First-principles data

Within RPBE ΔSCF on r²SCAN+rVV10 geometries, a surface Ru atom (bonded to H, 6 Al and 4 Ru; 0.1 Å above the adsorbate-free surface's top heavy atom) beside intact adsorbed SiH3(NEt2) on bare (110) face of RuAl (surface coverage 1.00 nm⁻²) (remark: its lab check passed, but had no case like this; at best metastable, as a reacted form is lower) is found to have a ΔBE(Ru 3d5/2) vs. the substrate peak of -0.04 eV.